Calculations on C migration by the interstitial mechanism in diamond-cubic Ge [Fd-3m] (path: the lowest for long-range travel, charge 0) with HSE yield a migration barrier of 0.60 eV.